Compound  Symmetry  Case  Functional  Remark  Result
wurtzite AlN with Ca on 4.17% of the cation sites and Ti on 4.17% of the cation sites  -  stress-free, one quasi-random Al44Ca2Ti2N48 cell  LDA  -  piezoelectrically stiffened longitudinal sound velocity along the c axis 10.28 km s⁻¹
isolated neutral B–Au atom pair  -  lowest-lying state found, central collision (b = 0), energy in the centre-of-mass frame  scalar-relativistic Hartree-Fock  not checked against measurements  distance of closest approach r_0 at E = 1000 eV 0.4271 Å; distance of closest approach r_0 at E = 3000 eV 0.2795 Å
aqueous Ge-O scission with HCl as the etching species (Ge(OH)2F-OGe(OH)3 cluster for GeO2)  -  with 3 extra water molecules treated explicitly, 1 mol L⁻¹ preassembled etchant, via an associative pathway  ωB97M-V/C-PCM//B3LYP-D4  this method missed its lab check; the change with temperature is unreliable  log₁₀(k_TST/s⁻¹) per bond (80 °C, [preassociated etchant] = 1 M) 7.8
In-Ga-O in the amorphous phase (In:Ga at. ratio 1:1)  -  Ga atom (bonded to 5 O at 1.89 to 2.09 Å), defect-free quenched configuration #3  LAK on r2SCAN geometries  such values missed their lab check; a learned potential made the glass  ⁷¹Ga quadrupole coupling constant (C_Q) -13.2 MHz
heavily doped InAs (F-43m) with 1.56% substitution of In by Ge ([Ge] = 2.8×10²⁰ cm⁻³)  -  periodic doping, neutral charge state, lattice vectors held at pristine r2SCAN+rVV10 values, SOC off  LAK on r2SCAN geometries  not checked against measurements  VBM shift upon doping, with host-core alignment -0.018 eV; band-unfolding weight of the VBM state 99 %; Ge character at the top of the valence band 0.1 %; shift of the conduction band minimum on doping, referenced to the host atomic cores -0.109 eV; spectral weight retained by the conduction band edge 91 %; proportion of the CBM wavefunction residing on Ge 3.2 %
a-Ta2O5 with a surface OH coverage of 4.7 per nm²  -  reaction O-H* + Hf(NMe2)4 → O-Hf(NMe2)3* + HNMe2 (Hf(NMe2)4 = tetrakis(dimethylamido)hafnium), 1.27 nm² surface unit cell, gas-phase pressure of 10 Pa  transition-state theory on optB88-vdW//r2SCAN+rVV10  not checked against measurements; an upper limit; one patch of a glass that a learned potential made; the slab has a lower form; with estimated vibrations  Arrhenius desorption energy E_des of the gaseous product, T = 250 °C 0.59 eV; log10[k_des(product) (s⁻¹)] at 250 °C 12.6
clean NiSi(010) slab (Miller indices referred to the Pnma cell with b shortest)  -  O atom (bonded to H and C, and to Si of the surface) of intact adsorbed EtOH, 0.89 nm⁻² coverage  r2SCAN on r2SCAN+rVV10 geometries  the thin slab distorts; the surface is metastable, as it has a lower form  Bader effective charge of oxygen in the ground state -1.35 e; Q_Bader of O (final state, incl. core-hole charge) -0.87 e; change in adsorbate Bader electron population from the ground state to the core-hole state (overestimates electron transfer) 0.47
monoclinic hafnium dioxide  #14  tantalum interstitial, total magnetic moment 0 μB for q = +5 and 1 μB for q = +4  DD-r2SCAN  the same atoms are lower as another defect; an unsure charge correction  transition level (+4/+5) above E_v 2.59 eV; transition level (+4/+5) below E_c 3.99 eV
amorphous InGaZnO4 generated with a cooling rate of 270 K/ps  -  O atom (neighbours Ga at 1.89 Å (which has 4 O), Zn at 1.95 Å (3 O), Zn at 2.08 Å (4 O), In at 2.20 Å (6 O); 2.5 Å from the defect) at interstitial H (charge 0; as H on metal; nearest metals Zn at 1.7 Å, Zn at 1.9 Å, In at 2.7 Å, Ga at 2.9 Å and Ga at 3.1 Å)  LAK on r2SCAN geometries  a learned potential made the glass; the structure isn't a minimum in HSE06; this form is never the stable one in HSE06  integrated s spin density within the atom's PAW sphere 0.001 electrons; on-site p spin magnetisation within the PAW radius 0.048 electrons
Ga-Zn-O in the amorphous phase (Ga:Zn at. ratio 1:1)  -  O atom (bonded to 2 Ga and 1 Zn at 1.86 to 1.98 Å), defect-free quenched configuration #1  r2SCAN with semicore states  such values missed their lab check; a learned potential made the glass  ¹⁷O C_Q 5.07 MHz
cubic scandium trialuminide (Al3Sc)  #221  Ta substituting for Sc at the (111) antiphase boundary, 1/2[1-10] translation across the fault plane  PBEsol on rescaled r2SCAN geometries (VASP)  not checked against measurements; the reference site may not be converged  E_seg at the site nearest the fault plane, negative for binding -0.467 eV
GaN in the flat-layer P6_3/mmc-type hexagonal structure (planarity imposed), 33.3% of cation sites occupied by Y  -  wz (0001) in-plane lattice, ε_∥ = -3%, 1 SQS, Ga32Y16N48  LDA  not checked against measurements  unit-cell edge length a 3.266 Å; c-axis length 5.815 Å
Si(111):H (one H per top-layer Si)  -  reaction Si-H* + SiCl4 → Si-SiCl3* + HCl (ligand exchange on a hydrogen-ended surface), calculated in a cell of 1.15 square nanometers  transition-state theory on rev-vdW-DF2//r2SCAN+rVV10  not checked against measurements  log10(k/s⁻¹) from the adsorbed state at 300 °C -7.8; log10(k/s⁻¹) from the adsorbed state at 400 °C -4.7
3L-WSe2 with AbA/BaB/AbA stacking order  -  stacking listed bottom to top, anions in uppercase  HSE06 on r2SCAN+rVV10 geometries  not checked against measurements  V_2 − V_1 (mean electrostatic potential at each layer's atoms, layers numbered from the bottom) 7.4 mV; V_3 − V_2 (mean electrostatic potential at each layer's atoms, layers numbered from the bottom) -7.4 mV
CH3CH(CH3)CH2CH(CH3)CH3 adsorbed on Ru(0001)  -  -  detailed balance with unit sticking on optB88-vdW//rev-vdW-DF2  the same calculation in rev-vdW-DF2 missed its lab check on binding energies  log10(k_des/s⁻¹) at 200 °C 6.8; log10(k_des/s⁻¹) at 300 °C 8.5; log10(k_des/s⁻¹) at 400 °C 9.6
cubic iron monoaluminide (FeAl)  #221  (100) surface, 17.0 Å slab, cut between atomic planes 1.42 Å apart, with Fe outermost on one side and Al on the other, reconstructed in a cell of 2.84 × 5.68 Å, on the side cut with Fe outermost, for the outermost Al atom  r²SCAN  a lower, probably false magnetic state was set aside  net Bader charge 0.76 e; minimum Al-Fe distance 2.496 Å
gaseous GeEtCl3⁻  -  doublet, anion of: trichloro(ethyl)germane  ωB97X-D3(BJ)  -  ZPE correction 1.873 eV
HfO2:(Ga,Ta) in the polar Pca2₁ phase, on 12.5% and 12.5% of cation sites respectively  -  σ = 0, Hf24Ga4Ta4O64 SQS (one configuration), monodomain, direction 1 = longest axis, direction 3 = +P defined from the fluorite structure  r²SCAN  not checked against measurements; the polar phase is strongly distorted  stiffness coefficient C11 84 GPa; stiffness coefficient C22 337 GPa; stiffness coefficient C33 333 GPa; stiffness coefficient C23 101 GPa; stiffness coefficient C13 -17 GPa; stiffness coefficient C12 38 GPa
breakdown of CCHCHCHCCHC already adsorbed on iridium (111) into CCHCHCHC* and CHC*  -  -  harmonic transition-state theory on RPBE//rev-vdW-DF2  -  log₁₀ of the forward rate constant k_f (s⁻¹) at 200 °C -1.1; log₁₀ of the forward rate constant k_f (s⁻¹) at 300 °C 1.7; log₁₀ of the forward rate constant k_f (s⁻¹) at 400 °C 3.6; common logarithm of the rate constant of the back reaction in s⁻¹ per site, at 300 °C and unit coverages 0.6
clean tungsten (110) surface  -  inhibitor layer of pyridine (bound by pyridine → C5H4N* + ½ H2), cell footprint 1.48 nm²  optB88-vdW//r2SCAN+rVV10  r2SCAN+rVV10 missed its lab check on layers' densities and losses  stepwise reaction energy per added molecule for a coverage increase from 4 to 4.7 molecules/nm² -1.38 eV; stepwise reaction energy per added molecule for a coverage increase from 4.7 to 5.4 molecules/nm² 0.14 eV
gaseous Sb2  -  name: diantimony  ωB97X-D3(BJ)  -  antimony–antimony distance 2.412 Å
gaseous PtMe(cod)⁻  -  singlet, rearranged, anion of: (1,5-cyclooctadiene)(methyl)platinum  ωB97X-D3(BJ)  -  Hirshfeld partial charge on platinum -0.03 e
rocksalt AlN co-doped with 8.33% Ca on the cation sublattice and 8.33% O on the anion sublattice  -  relaxed lattice parameters and positions (zero stress), one Al44Ca4N44O4 SQS, no configurational averaging  LDA  the same calculation in r2SCAN+rVV10 missed its lab check  ΔE relative to wurtzite 204.2 meV per formula unit
C2H3O3⁻ binding to [Ga(H2O)6]³⁺ in water to give [Ga(C2H3O3)(H2O)4]²⁺ with release of 2 H2O  -  ligand, in any protonation state: glycolate  ωB97M-V/C-PCM//B3LYP-D4 with no outer waters  the same calculation in ωB97M-V/SMD missed its lab check  lg K for complex formation at 25 °C 18.0
reaction Al(CH3CH(CH2)CH3)3Cl* + Ti(N(CH3)2)2Cl* → Ti(CH3CH(CH2)CH3)(N(CH3)2)2Cl* + Al(CH3CH(CH2)CH3)2Cl* on Al-terminated γ-TiAl(110)  -  -  rev-vdW-DF2  this method puts whole depositions too far uphill  ΔE_r (each adsorbed species calculated separately) -0.04 eV
MeCp adsorbed on Rh(211)  -  -  rev-vdW-DF2  -  q_Bader(ads) -0.12 e; adsorbate-induced work function change, one adsorbate per 1.07 nm² -0.75 eV; ω_max of the adsorbate (harmonic) 3094 cm⁻¹
wurtzite GaN with Mg on 12.5% of the cation sites and Ge on 12.5% of the cation sites  -  stress-free, one quasi-random Ga36Mg6Ge6N48 cell  GGA-PBEsol  not checked against measurements  kt² 2.0 %
rutile (titania)  -  copper dopant on a titanium site, charge 0, spin 3/2, about C1 symmetry, nucleus: O with 2 Ti at 1.88 to 1.93 Å and 1 Cu at 1.99 Å, 1.99 Å from the atom with the most spin, mean of 3 alike  PBEsol on HSE06 geometries  a lower, rearranged state exists  ¹⁷O A_iso -14.1 MHz; ¹⁷O anisotropic HFCC A_aniso (A∥ = A_iso + 2A_aniso) -6.72 MHz; e²qQ/h for ¹⁷O -3.37 MHz; net spin within the atom's Voronoi cell 0.150 electrons
gaseous CoCp(CO)(NH3)  -  name: ammine(carbonyl)(cyclopentadienyl)cobalt  ωB97M-V//ωB97X-D3(BJ)  not checked against measurements; spin-contaminated  VDE (fragmented anion, loosely held together) 1.56 eV
gas-phase dissociation RhCp(CO)(PF3) → RhCp(CO) + PF3  -  -  r2SCAN-D4//ωB97X-D3(BJ)  not checked against measurements; a ground state's spin is unsure  bond dissociation energy at 0 K 2.58 eV
gas-phase ion-pair dissociation e⁻ + BHBr → BH⁺ + Br⁻ + e⁻  -  -  CCSD(T)//ωB97X-D3(BJ)  not checked against measurements  reaction threshold energy from thermochemistry at 0 K 10.01 eV
α-cristobalite SiO2(101) surface with 4.9 single silanol groups per nm²  -  C atom (in C9H22N3, which has no bond to the surface; bonded to H, N and 2 C; one of 2 alike) of reacted N,N'-diisopropyl-N'',N''-dimethylguanidine (turned into C9H22N3 (with H from the slab, with no bond to the surface)), 0.61 nm⁻² coverage  PBEsol ΔSCF on r2SCAN+rVV10 geometries  its lab check passed, but had no case like this; other products may be lower  C 1s core ionization energy (relative to the vacuum level of the surface with no adsorbate, calibrated using one experimental peak) 292.16 eV